Formula  Space group  Case  Functional  Remark  Result
Y$_{3}$Ir(100) slab  Pnma  d$_{slab}$ = 3.6 Å  r²SCAN  -  electronic density of states near the Fermi level (within about 0.2 eV) 1.380 states/eV per atom
Li$_{5}$CuO$_{4}$  C2/m  neutral Cu vacancy, calculated in a cell of 40 atoms  HSE  -  calculated widest DOS gap near the Fermi level E$_{F}$ 1.205 eV; calculated ε(lowest unoccupied) − ε(highest occupied) 1.205 eV; total spin magnetic moment of the cell 3 μ_B; maximum local spin moment 0.653 μ_B
Ca$_{2}$PbSnO$_{6}$(010) slab  P2$_{1}$/c  d$_{slab}$ = 11.6 Å  SevenNet-0+D3(BJ) (machine-learned potential)  -  surface formation energy 1.3 J m-2
ordered ZrI$_{0.5}$Br$_{2.5}$  Amm2  -  HSE06+D3(BJ)  -  calculated widest DOS gap near the Fermi level E$_{F}$ 1.262 eV; calculated ε(lowest unoccupied) − ε(highest occupied) 0.922 eV
Fe3Al  Fm-3m  Cr substituting for Fe (next to 8 Fe), 1 in 24  r²SCAN  doubtful  ΔE$_{sub}$ 1.0 eV
Ti$_{2}$TaIr  -  (110)-oriented film, with a thickness of about 9 Å  r²SCAN  -  WF 4.3 eV
Sc$_{2}$In$_{2}$GaN$_{5}$(010) slab  Immm  d$_{slab}$ = 9.1 Å  r2SCAN+rVV10  -  ionization energy 4.3 eV
Y$_{5}$InGa$_{2}$  Fmmm  Hg-for-In substitution, 1 out of 4  HSE  -  electronic density of states near the Fermi level (within about 0.4 eV) 0.636 states/eV per atom